## pristine β-Ga2O3(010), surface Ga atom (bonded to 3 O, and to Cl of the adsorbate; 0.2 Å below the adsorbate-free surface's top heavy atom) beside intact adsorbed HfCl4, adsorbed at a surface density of 0.73 × 10¹⁴ per cm²
r2SCAN ΔSCF on r2SCAN+rVV10 geometries results
remark: its lab check passed, but had no case like this; the surface is metastable, as it has a lower form; at best metastable, as a reacted form is lower; a bond of the surface opens
core-level Ga 2p3/2 binding-energy shift (relative to the substrate's own line): 0.25 eV
initial-state part of the Ga 2p3/2 shift (relative to the substrate's own line): 0.38 eV
final-state (screening) part of the Ga 2p3/2 shift (relative to the substrate's own line): -0.13 eV

## bare anatase-phase TiO2 (101) substrate, Ga atom (bonded to 3 C, and to O of the surface) of intact adsorbed GaMe3, adsorbed at a surface density of 0.86 × 10¹⁴ per cm²
PBEsol ΔSCF on r2SCAN+rVV10 geometries results
remark: not checked against measurements
core-level Ga 2p3/2 binding-energy shift (relative to Ga bonded to 3 C in gaseous GaMe3): -1.83 eV

## bare (10-10) face of GaN, surface Ga atom (bonded to 3 N, and to N of the adsorbate; level with the adsorbate-free surface's top heavy atom) beside intact adsorbed NH3, adsorbed at a surface density of 1.01 × 10¹⁴ per cm²
r2SCAN ΔSCF on r2SCAN+rVV10 geometries results
remark: its lab check passed, but had no case like this
core-level Ga 2p3/2 binding-energy shift (relative to the substrate's own line): 0.36 eV
initial-state part of the Ga 2p3/2 shift (relative to the substrate's own line): 0.14 eV
final-state (screening) part of the Ga 2p3/2 shift (relative to the substrate's own line): 0.22 eV